optB88-vdW on rev-vdW-DF2 geometries predicts that an ordered monolayer of the alkyne C10H18 (R-C≡CH → RCC* + ½ H2, R = octyl) on clean Al(111) (surface density 4.15 molecules per nm², 2 in each cell) (remark: not checked against measurements; noisy by about 0.05 eV) has a WF of the uncoated surface of 4.21 eV.
BEEF-vdW on rev-vdW-DF2 geometries gives an ordered monolayer of the thiol C6H6S (R-SH → RS* + ½ H2, R = phenyl) on bare WC(0001), ending in W (surface density 3.9 molecules per nm², 2 in each cell) (remark: not checked against measurements) a WF of the uncoated surface of 5.11 eV.
optB88-vdW on rev-vdW-DF2 geometries predicts that an ordered monolayer of the phosphonic acid C10H6F17O3P (R-PO(OH)2 → RPO3* + H2, R = 1H,1H,2H,2H-perfluorodecyl) on clean Pt(111) (surface density 3.75 molecules per nm², 1 in each cell) (remark: not checked against measurements; noisy by about 0.05 eV) has a WF of the uncoated surface of 6.00 eV.
optB88-vdW on rev-vdW-DF2 geometries predicts that an ordered monolayer of the sulfonic acid C4H10O3S (R-SO3H → RSO3* + ½ H2, R = butyl) on clean Ni(111) (surface density 3.85 molecules per nm², 1 in each cell) (remark: not checked against measurements; noisy by about 0.05 eV) has a WF of the uncoated surface of 5.39 eV.
rev-vdW-DF2 predicts that an ordered monolayer of the amine C12H27N (R-NH2 → RNH2*, R = dodecyl) on clean Ir(111) (surface density 3.93 molecules per nm², 1 in each cell) (remark: not checked against measurements) has a WF of the uncoated surface of 5.78 eV.